First-principles data

Calculations on Ir2HfMg [Fm-3m, no. 225] with DFT-r2SCAN yield an average Bader volume of Mg of 4.9 Å3, an average Bader volume of Hf of 11.8 Å3 and an average Bader volume of Ir of 23.6 Å3.
With DFT-r2SCAN, we obtain for SnTaRh2 [I4/mmm, no. 139] an average Bader volume of Rh of 17.2 Å3, an average Bader volume of Ta of 13.6 Å3 and an average Bader volume of Sn of 16.3 Å3.
Calculations on Au3Ca2 [Cmcm, no. 63] with DFT-r2SCAN yield an average Bader volume of Ca of 14.2 Å3 and an average Bader volume of Au of 30.5 Å3.
With r2SCAN+rVV10, we obtain for OsRbOCl4 [C2/m, no. 12] an average Bader volume of Rb of 25.1 Å3, an average Bader volume of Os of 12.2 Å3, an average Bader volume of O of 12.4 Å3 and an average Bader volume of Cl of 27.7 Å3.